DFT results

Calculations on TiNb [No. 65] (+1% biaxial strain in the (010) plane) with GGA-PBE yield a lattice constant a of 3.295 Å, a lattice constant b of 4.576 Å, a lattice constant c of 4.688 Å, a density of 6.616 g/cm³, a mean distance to the nearest neighbour of 2.819 Å and a shortest distance from Ti to its first shell of neighbours of 2.819 Å.